aqueous [Pb(C5H7O2)(OH)], distorted trigonal pyramidal, singlet, ligand bound by 2 carbonyl O; ligand, in any protonation state: acetylacetonate by B3LYP-D4/C-PCM with no outer waters -> highest harmonic wavenumber 3782 cm-1
aqueous [Ce(C7H4O3)(H2O)6]⁺, square antiprismatic, doublet, ligand bound by 1 carboxyl O and 1 phenolic O; ligand, in any protonation state: salicylate by B3LYP-D4/C-PCM with no outer waters -> highest harmonic wavenumber 3841 cm-1
Hf(H3SiO4)2(OH)4²⁻ (aq), octahedral, singlet, ligand bound by 2 O, protonated at O ×6; ligand, in any protonation state: silicate by B3LYP-D4/C-PCM with no outer waters -> highest harmonic wavenumber 3842 cm-1
[Fe(H3SiO4)2(H2O)4] (solvent: water), octahedral, quintet, ligand bound by 2 O, protonated at O ×6; ligand, in any protonation state: silicate by B3LYP-D4/C-PCM with no outer waters -> highest harmonic wavenumber 3834 cm-1
TiO(C6H5O3)(OH)3²⁻ (aq), distorted octahedral, singlet, ligand bound by 1 carbonyl O and 1 phenolic O; ligand, in any protonation state: maltolate by B3LYP-D4/C-PCM with no outer waters -> highest harmonic wavenumber 3819 cm-1
[Ce(C3H2O4)2(H2O)4] (solvent: water), square antiprismatic, singlet, ligand bound by 4 carboxyl O; ligand, in any protonation state: malonate by B3LYP-D4/C-PCM with no outer waters -> highest harmonic wavenumber 3835 cm-1
[Ti(H2PO4)2(OH)3(H2O)]- (solvent: water), octahedral, singlet, ligand bound by 2 phosphoryl O, protonated at phosphoryl O ×4; ligand, in any protonation state: phosphate by B3LYP-D4/C-PCM with no outer waters -> highest harmonic wavenumber 3801 cm-1
[Fe(C2H3O2)3(H2O)3] (solvent: water), octahedral, sextet, ligand bound by 3 carboxyl O; ligand, in any protonation state: acetate by B3LYP-D4/C-PCM with no outer waters -> highest harmonic wavenumber 3785 cm-1
Ge(C2H3NO2)(OH)4²⁻ (aq), octahedral, singlet, ligand bound by 1 O on N and 1 carbonyl O; ligand, in any protonation state: acetohydroxamate by B3LYP-D4/C-PCM with no outer waters -> highest harmonic wavenumber 3819 cm-1
aqueous [ReO3(C4H5O6)(H2O)], distorted octahedral, singlet, ligand bound by 1 alcohol O and 1 carboxyl O, protonated at alcohol O and carboxyl O ×2; ligand, in any protonation state: L-tartrate by B3LYP-D4/C-PCM with no outer waters -> highest harmonic wavenumber 3785 cm-1
[Pt(C2H4NO2)(OH)(H2O)] (solvent: water), square planar, singlet, ligand bound by 1 amine N and 1 carboxyl O; ligand, in any protonation state: glycinate by B3LYP-D4/C-PCM with no outer waters -> highest harmonic wavenumber 3780 cm-1
[Pt(C2HO4)(H2O)3]⁺(aq), square planar, singlet, ligand bound by 1 carboxyl O, protonated at carboxyl O; ligand, in any protonation state: oxalate by B3LYP-D4/C-PCM with no outer waters -> highest harmonic wavenumber 3757 cm-1
aqueous species Hf(H3SiO4)2(H2O)6²⁺, dodecahedral, singlet, ligand bound by 2 O, protonated at O ×6; ligand, in any protonation state: silicate by B3LYP-D4/C-PCM with no outer waters -> highest harmonic wavenumber 3828 cm-1
[TeO2(C2H4NO2)2(OH)]- (solvent: water), distorted octahedral, singlet, ligand bound by 2 amine N and 1 carboxyl O; ligand, in any protonation state: glycinate by B3LYP-D4/C-PCM with no outer waters -> highest harmonic wavenumber 3733 cm-1
aqueous [Hg(C2H3N3)2(H2O)3]²⁺, distorted square pyramidal, singlet, ligand bound by 2 ring N, protonated at ring N ×2; ligand, in any protonation state: 1,2,4-triazole by B3LYP-D4/C-PCM with no outer waters (remark: a structure keeps a stray imaginary mode) -> highest harmonic wavenumber 3844 cm-1
[Te(H3SiO4)(OH)3] (solvent: water), seesaw, singlet, ligand bound by 1 O, protonated at O ×3; ligand, in any protonation state: silicate by B3LYP-D4/C-PCM with no outer waters -> highest harmonic wavenumber 3813 cm-1